DFT results

Task: estimate the r2SCAN with spin-orbit coupling in second variation result for Y2Ni17 in R-3m.
Answer: r2SCAN magnetic anisotropy constant K 0.40 MJ/m³, E$_{MAE}$/magnetic atom (r2SCAN) 0.035 meV and r2SCAN orbital moment on the atom with the largest magnetic moment 0.051 Bohr magnetons

Q: What does r2SCAN give for TiRe3B2 in Fmm2?
A: The net magnetization is 0.0 μB/atom.